Simulation summary

At the BLYP level, chromium molybdenum silicide (Cr$_3$Mo$_3$Si$_2$) (#148) shows an electronic DOS in a window of about ±0.4 eV centered on the Fermi energy of 0.693 states/eV per atom.
According to DFT (r2SCAN), Zr$_3$Co$_3$Zn$_2$Hg intermetallic (#40) (Pm order with 67% unlike pairs) has an electronic DOS in a window of about ±0.4 eV centered on the Fermi energy of 0.754 states/eV per atom, a degree of spin polarisation around E$_F$ of -15.49 %, a max. atomic spin moment m$_s$ of 1.228 μ_B and an energy relative to the Amm2 ordering with 33% unlike pairs of 13.38 meV/atom.
According to DFT-LDA, As1 S3 Sb3 (#166) has an electronic DOS in a window of about ±0.4 eV centered on the Fermi energy of 0.105 states/eV per atom.
At the v2-sregTM level, Ge3Si6C5 (R3m) (at 3 GPa) shows an electronic DOS in a window of about ±0.4 eV centered on the Fermi energy of 0.245 states/eV per atom.